With HSE06 on r²SCAN geometries, we obtain for an In atom (neighbours O at 2.09, 2.10, 2.15, 2.18 and 2.22 Å; nearest metal Zn at 3.21 Å; 3.49 Å from the defect) at an O vacancy holding one H (charge 0; as H on metal; the missing O was bonded to 2 In and 1 Zn; nearest metals In at 1.8 Å, In at 1.9 Å, Zn at 2.2 Å, Zn at 2.5 Å and In at 3.5 Å) in amorphous InGaZnO4 of low density (5.24 g/cm³) (remark: a learned potential made the glass; this form is never the stable one in HSE06) a site-projected s spin magnetisation (PAW sphere) of 0.002 electrons, a p-projected spin density integrated over the atomic PAW sphere of 0.000 electrons and a local d spin magnetization in the PAW sphere of 0.000 electrons.